| compound | system | method | remark | result |
|---|---|---|---|---|
| EtCp adsorbed on Ru(0001) | - | r²SCAN+rVV10//rev-vdW-DF2 | the same calculation in rev-vdW-DF2 missed its lab check | E_form using CH₄ gas and H₂ gas as references 5.09 eV |
| Mo(OH)Cl₄ on Mo(111) | - | RPBE//rev-vdW-DF2 | the same calculation in rev-vdW-DF2 missed its lab check; some starts fell apart, so it may be short-lived | formation energy w.r.t. Mo(s) + HCl(g) + H₂O(g) + H₂(g) -5.31 eV |
| an interstitial O2 molecule in amorphous InGaZnO4 (cooled at 270 K/ps) | at a site beside a void where it rests at charge 0 as a triplet O2 molecule, with O bonded to In at 2.57 Å, and O bonded to no metal, Fermi level at the conduction band minimum, against O2 gas | DD-PBE0 | a learned potential made the glass; not checked against measurements, and a related check on crystals missed; without dispersion; one site in one model | defect formation energy E^f[X^q] for q = 0 0.52 eV; defect formation energy E^f[X^q] for q = -1 -0.67 eV; defect formation energy E^f[X^q] for q = -2 -1.34 eV |